DFT results

Y4Ir7Ga6 (Im-3m); r2SCAN; formation energy from the elements: -0.8 eV atom⁻¹